Formula & Space group & Case & Theory & Remark & Result \\
\hline
Ag4In & R-3m & (10-11) surface, 10.3 Å film & r2SCAN+D3(BJ) & doubtful: it includes the strain energy of another functional's geometry & surface formation energy 1.0 J m⁻² \\
BeO$_6$V$_2$ & C2 & - & HSE06 & - & computed largest gap near E$_F$ 4.024 eV; computed energy separation between the highest filled and lowest empty states 4.024 eV \\
In$_2$NiPdSr$_2$ & Pmn2$_1$ & - & SevenNet-l3i5 (machine-learned potential) & - & volume 25 A^3/atom \\
Heusler ScPd2Sn & Fm-3m & (110) surface, 11.5 Å film & r2SCAN+SOC & - & workfunction 4.0 eV \\
Zr2Pd2Au & Cmcm & (001) surface, 9.7 Å film & HSE06 & - & density of electronic states g(E) within roughly 0.2 eV on either side of the Fermi level 0.543 states/eV per atom \\
Te$_2$V & R3m & atomically thin sheet, 1 layer thick & LDA & - & conduction band minimum below the vacuum level 5.2 eV \\
Cu$_2$HfSn$_4$Zr & P4mm & neutral Cu self-interstitial (Cu$_{i}$), 32 atoms per supercell & HSE06 & - & density of electronic states g(E) within roughly 0.4 eV on either side of the Fermi level 0.309 states/eV per atom \\
HfS$_6$TaZr & P312 & atomically thin sheet, 1 layer thick & r2SCAN+D3(BJ) & - & energy of cleavage 0.4 J m⁻² \\
CdLaPd (10$\bar{1}$0) & P$\bar{6}$2m & 19.8 Å thick layer & PBEsol & - & surface formation energy 1.2 J m⁻² \\
Fe2NiGa & I4/mmm & - & PBEsol & - & density of electronic states g(E) within roughly 0.2 eV on either side of the Fermi level 0.801 states/eV per atom; mean Fermi velocity ⟨v$_F$⟩ 3.245 10⁵ m/s; spin polarization around the Fermi energy -25.20 %; Voigt–Reuss–Hill shear modulus 53.95 GPa; E$_{VRH}$ 147.8 GPa; C$_{11}$ 225.0 GPa \\
AlBaMgPd (11$\bar{2}$0) & R3m & 11.2 Å thick layer & mBEEF & doubtful: it includes the strain energy of another functional's geometry & surface formation energy 0.7 J m⁻² \\
NbAu4 & - & (0001) film, about 12 Å thick ({111} on the underlying cubic axes) & MGGAC & - & workfunction 4.9 eV \\
HfMn$_2$Nb & Fm$\bar{3}$m & - & r2SCAN & - & density of electronic states g(E) within roughly 0.4 eV on either side of the Fermi level 0.724 states/eV per atom; spin polarization around the Fermi energy -55.77 %; maximum local spin moment 0.663 μ_B \\
AlN$_4$ScY$_2$ & I$\bar{4}$ & - & rSCAN & doubtful: it includes the strain energy of another functional's geometry & heat of formation -1.7 eV/atom \\
O$_6$Sb$_2$U & C2/m & atomically thin sheet, 1 layer thick & TASK & - & conduction band minimum below the vacuum level 3.9 eV \\
TiTa2Ru4Al & P4/mmm & - & PBEsol & - & volume 15 A^3/atom \\
La$_2$ScY (11$\bar{2}$0) & R3m & 7.0 Å thick layer & BLYP & - & workfunction 1.7 eV \\
Co$_3$FeGa$_2$ & P4/mmm & - & r2SCAN & - & density of electronic states g(E) within roughly 0.4 eV on either side of the Fermi level 0.327 states/eV per atom; spin polarization around the Fermi energy 4.16 %; maximum local spin moment 3.077 μ_B \\
Cu$_2$Hf (11$\bar{2}$0) & P6/mmm & 6.3 Å thick layer & PBEsol & - & workfunction 4.4 eV \\
Ag3InTiSe4 & P-43m & neutral Ag vacancy, 36-atom cell, from the pure elements & LDA & doubtful: it includes the strain energy of another functional's geometry & ΔE$_f$ 0.9 eV \\
C$_6$Si$_5$W & Pmm2 & neutral C vacancy (V$_{C}$) (site 2 of 4), 48 atoms per supercell & HSE06 & - & density of electronic states g(E) within roughly 0.4 eV on either side of the Fermi level 0.148 states/eV per atom \\
Fe$_9$ScTa$_2$ & C2/m & - & HSE06 & - & density of electronic states g(E) within roughly 0.4 eV on either side of the Fermi level 0.425 states/eV per atom; spin polarization around the Fermi energy -0.51 %; maximum local spin moment 3.003 μ_B \\
Hf$_2$IrMn (110) & P4/mmm & 4.5 Å thick layer & PBEsol+SOC & - & magnetic moment 0.5 Bohr magnetons per atom \\
Ta3In & P4/mmm & (110) surface, 7.2 Å film & HSE06 & doubtful: it includes the strain energy of another functional's geometry & surface formation energy 2.2 J m⁻² \\